Computed values

r2SCAN+rVV10 gives the SiH3/NiAl(110) adsorption system with a bare substrate (coverage 1.08 per nm², intact) a shortest bond length between an Si atom of the adsorbate and an Ni atom of the surface of 2.27 Å, a shortest bond length between an H atom of the adsorbate and an Ni atom of the surface of 1.59 Å and a maximum adsorption-induced Si–H bond length change of 0.191 Å.
rev-vdW-DF2 gives SiH2Cl2* on NiSi(010) (Ni/Si termination, cell with b < a < c) a closest Si(ads)–Ni(surf) contact of 2.26 Å, a closest H(ads)–Ni(surf) contact of 1.61 Å, a length of the longest Cl-Si bond within the adsorbed species of 2.09 Å and a length of the longest Si-H bond within the adsorbed species of 1.70 Å.